{"compound": "titanium zinc germanide Ti2ZnGe", "space_group": "P4/mmm", "method": "HSEsol", "bulk modulus B [GPa]": 142}
{"compound": "WRh intermetallic", "space_group": "Pmma", "method": "DFT (PBEsol)", "bulk modulus B [GPa]": 320}
{"compound": "ordered MgHf0.5Zr0.5Rh2", "space_group": "P4/mmm", "method": "PET-MAD-S 1.6 (machine-learned potential)", "bulk modulus B [GPa]": 158}
{"compound": "ordered Hg0.25Zn0.25Cd0.5Te", "space_group": "Pmm2", "method": "PET-OMAD-S (machine-learned potential)", "bulk modulus B [GPa]": 42}
{"compound": "hafnium tungsten titanium carbide HfWTi2C4", "space_group": "R3m", "method": "DFT (PBEsol)", "bulk modulus B [GPa]": 290}
{"compound": "Ti4B3C", "space_group": "Cm", "method": "SevenNet-l3i5 (machine-learned potential)", "bulk modulus B [GPa]": 215}
{"compound": "CuGaSiSe4", "space_group": "I-4", "method": "DFT (PBEsol)", "bulk modulus B [GPa]": 44}
{"compound": "hafnium tantalum titanium nitride HfTaTi2N4", "space_group": "Cmmm", "method": "PET-OMAD-S (machine-learned potential)", "bulk modulus B [GPa]": 281}